Computed values

Task: estimate the HSE06 on r2SCAN geometries result for an O atom (bonded to 3 In and 1 Ga; 2.67 Å from the defect) at an O vacancy (charge 0; the missing O was bonded to 4 In; nearest metals In at 1.8 Å, In at 1.9 Å, In at 2.4 Å, In at 2.5 Å and Ga at 3.5 Å) in amorphous In-Ga-O with In:Ga = 2:1 (remark: such values missed their lab check; a learned potential made the glass).
Answer: ¹⁷O QCC (C_Q) 2.19 MHz

Q: What does LAK on r2SCAN geometries give for an O atom (bonded to 4 In; 2.62 Å from the defect) at an O vacancy holding two H (charge 0; as two H on metals; the missing O was bonded to 2 In and 1 Zn; nearest metals Zn at 1.9 Å, In at 2.2 Å, In at 2.4 Å, Zn at 3.2 Å and In at 3.4 Å) in amorphous In-Zn-O with In:Zn = 5:1 (remark: such values missed their lab check; a learned potential made the glass; the structure isn't a minimum in HSE06)?
A: The ¹⁷O QCC (C_Q) is 3.00 MHz.

Task: estimate the HSE06 on r2SCAN geometries result for an O atom (bonded to 3 In and 1 Zn; 3.75 Å from the defect) at interstitial H (charge -1; as H on metal; nearest metals In at 1.8 Å, Zn at 2.1 Å, Ga at 2.7 Å, Zn at 3.1 Å and Ga at 3.5 Å) in a-In–Ga–Zn–O with cation ratio In:Ga:Zn = 3:2:1 (remark: such values missed their lab check; a learned potential made the glass; usually not the lowest form at this charge).
Answer: ¹⁷O QCC (C_Q) 2.57 MHz

Task: estimate the r2SCAN with semicore states result for an O atom (bonded to 1 In and 2 Ga at 1.81 to 2.30 Å) in a-In–Ga–Zn–O with cation ratio In:Ga:Zn = 1:2:1 (defect-free, quenched sample 6) (remark: such values missed their lab check; a learned potential made the glass).
Answer: ¹⁷O QCC (C_Q) 5.20 MHz

Task: estimate the HSE06 on r2SCAN geometries result for an O atom (bonded to 2 In and 1 Ga; 2.63 Å from the defect) at an O vacancy with one H 3.2 Å away (charge -1; as H on metal; the missing O was bonded to 3 In and 1 Ga; the metals nearest to the vacant site are Ga at 1.7 Å, In at 1.8 Å, In at 2.5 Å, Ga at 3.6 Å and Ga at 3.7 Å) in amorphous In-Ga-O with In:Ga = 1:1 (remark: such values missed their lab check; a learned potential made the glass; metals trap two of the electrons, and in HSE06 such forms are almost never as stable as charge +1).
Answer: ¹⁷O QCC (C_Q) 5.74 MHz

Q: What does r2SCAN with semicore states give for an O atom (bonded to 1 In and 2 Ga at 1.84 to 2.05 Å) in InGaZnO4 quenched into the amorphous state at 3 K ps⁻¹ (defect-free, quenched sample 6) (remark: such values missed their lab check; a learned potential made the glass)?
A: The ¹⁷O QCC (C_Q) is 5.48 MHz.

Task: estimate the LAK on r2SCAN geometries result for an O atom (bonded to 2 Ga and 2 Zn; 2.64 Å from the defect) at an O vacancy holding one H (charge -1; as H on metal; the missing O was bonded to 2 Ga and 1 Zn; nearest metals Ga at 1.8 Å, Ga at 1.8 Å, Zn at 2.4 Å, Zn at 3.0 Å and Zn at 3.3 Å) in amorphous Ga-Zn-O with Ga:Zn = 1:1 (remark: such values missed their lab check; a learned potential made the glass; metals trap two of the electrons).
Answer: ¹⁷O QCC (C_Q) 3.84 MHz

Task: estimate the r2SCAN with semicore states result for an O atom (bonded to 2 Ga and 1 Zn at 1.80 to 2.15 Å) in amorphous Ga-Zn-O with Ga:Zn = 5:1 (defect-free, quenched sample 7) (remark: such values missed their lab check; a learned potential made the glass).
Answer: ¹⁷O QCC (C_Q) -4.80 MHz

Task: estimate the r2SCAN with semicore states result for an O atom (bonded to 1 In, 1 Ga and 2 Zn at 1.86 to 2.16 Å) in a-In–Ga–Zn–O with cation ratio In:Ga:Zn = 5:1:3 (defect-free, quenched sample 5) (remark: such values missed their lab check; a learned potential made the glass).
Answer: ¹⁷O QCC (C_Q) -2.07 MHz

Task: estimate the HSE06 on r2SCAN geometries result for an O atom (bonded to 4 Zn; 3.13 Å from the defect) at interstitial H (charge +1; as a hydroxyl; nearest metals Zn at 2.3 Å, Zn at 2.5 Å, Zn at 2.5 Å, Zn at 2.6 Å and Zn at 2.7 Å) in amorphous Ga-Zn-O with Ga:Zn = 1:5 (remark: such values missed their lab check; a learned potential made the glass).
Answer: ¹⁷O QCC (C_Q) -1.35 MHz

Task: estimate the LAK on r2SCAN geometries result for an O atom (bonded to 4 Zn; 2.88 Å from the defect) at an O vacancy (charge 0; the missing O was bonded to 1 Ga and 3 Zn; nearest metals Zn at 1.4 Å, Zn at 1.8 Å, Zn at 1.8 Å, Ga at 3.2 Å and Zn at 3.2 Å) in amorphous Ga-Zn-O with Ga:Zn = 1:2 (remark: such values missed their lab check; a learned potential made the glass; includes a lasting rearrangement of the glass).
Answer: ¹⁷O QCC (C_Q) -2.56 MHz

Q: What does LAK on r2SCAN geometries give for an O atom (bonded to 1 In and 3 Zn; 3.92 Å from the defect) at interstitial H (charge +1; as a hydroxyl; nearest metals Zn at 2.5 Å, Zn at 2.5 Å, Zn at 2.5 Å, Zn at 2.6 Å and Zn at 2.8 Å) in amorphous In-Ga-Zn oxide (In:Ga:Zn = 5:1:6) (remark: such values missed their lab check; a learned potential made the glass; includes a lasting rearrangement of the glass)?
A: The ¹⁷O QCC (C_Q) is 1.38 MHz.